Calculated properties

- non-crystalline LaAlO3, one Kr atom, at one cell's bottleneck, in a ring of 2 Al, 2 La and 4 O atoms, centred 2.11 Å from the nearest atom of the undisturbed glass, closest contact Kr to O 2.54 Å: rev-vdW-DF2 on r²SCAN+rVV10 geometries (remark: not checked against measurements; a learned potential made the glass; bonds of the glass change; a lower path may be missing; the energy may include a settling of the glass) barrier to diffusion (highest point of the easiest path through the glass, relative to the lowest site) 2.82 eV